First-principles data

Ag₃Zn₃Sn₂ (Pm, monoclinic), +1% biaxial strain parallel to (010), zero out-of-plane strain
functional: MACE-MPA-0 (machine-learned potential)
energy difference ΔE with respect to the unstrained lattice: 1.274 meV/atom
average in-plane normal stress (+ tensile, − compressive): 1.010 GPa

RbAuO2 (Cmcm), +2.4% biaxial strain in the (001) plane
functional: DFT-PBEsol
energy difference ΔE with respect to the unstrained lattice: 3.906 meV/atom
average in-plane normal stress (+ tensile, − compressive): 1.246 GPa

beta-CuCl, (0001) plane strained biaxially by +0.5%
functional: GFN1-xTB (tight binding)
energy difference ΔE with respect to the unstrained lattice: 0.240 meV/atom
average in-plane normal stress (+ tensile, − compressive): 0.367 GPa

ordered GaTe₀.₅Se₀.₅ (P3̄m1, trigonal), (0001) plane strained biaxially by -1%
functional: MACE-MPA-0+D3(BJ) (machine-learned potential)
energy difference ΔE with respect to the unstrained lattice: 1.418 meV/atom
average in-plane normal stress (+ tensile, − compressive): -0.854 GPa

Na₂CdSnSe₄ (C2/m, monoclinic), (010) plane strained biaxially by -0.75%
functional: PET-OMAD-S (machine-learned potential)
energy difference ΔE with respect to the unstrained lattice: 0.633 meV/atom
average in-plane normal stress (+ tensile, − compressive): -0.564 GPa

rutile SnO₂, +1.5% strain along the [001] axis, no transverse cell relaxation
functional: revPBE
energy difference ΔE with respect to the unstrained lattice: 2.897 meV/atom
σ (uniaxial, tension positive): 4.630 GPa

PtCuAl2 (P2/m), +3% biaxial strain in the (001) plane
functional: MACE-MPA-0 (machine-learned potential)
energy difference ΔE with respect to the unstrained lattice: 18.11 meV/atom
average in-plane normal stress (+ tensile, − compressive): 6.317 GPa

YSc₄GaN₆ (Cmmm, orthorhombic), (010) plane strained biaxially by +0.8%
functional: DFT-r2SCAN
energy difference ΔE with respect to the unstrained lattice: 1.795 meV/atom
average in-plane normal stress (+ tensile, − compressive): 3.000 GPa

La₄Y₂O₉ (R3, rhombohedral), +1% biaxial strain parallel to (0001), zero out-of-plane strain
functional: MACE-MPA-0 (machine-learned potential)
energy difference ΔE with respect to the unstrained lattice: 3.001 meV/atom
average in-plane normal stress (+ tensile, − compressive): 2.990 GPa

MgGeO₃ (C2/m, monoclinic), uniaxial strain ε = -0.75% along [100]
functional: PET-MAD-S 1.6 (machine-learned potential)
energy difference ΔE with respect to the unstrained lattice: 0.252 meV/atom
σ (uniaxial, tension positive): -0.990 GPa

zinc-blende CdS (F4̄3m, cubic), (001) plane strained biaxially by -3%
functional: Stillinger-Weber (force field)
energy difference ΔE with respect to the unstrained lattice: 17.73 meV/atom
average in-plane normal stress (+ tensile, − compressive): -3.968 GPa

Cs₂Sn₂Cl₃Br₃ (Pmm2, orthorhombic), (001) plane strained biaxially by -1.2%
functional: PET-OMAD-S (machine-learned potential)
energy difference ΔE with respect to the unstrained lattice: 1.266 meV/atom
average in-plane normal stress (+ tensile, − compressive): -0.469 GPa